Computed values

NaGaNpO5 (space group C2/c)
functional: HSE06 hybrid DFT
calculated VBM–CBM gap: 3.7 eV

La2NiSnN (space group P21/m)
functional: r2SCAN meta-GGA
C44: 41.6 GPa
C55: 29.4 GPa
C66: 35.0 GPa
C15: 10.8 GPa
C25: 2.4 GPa
C35: -11.9 GPa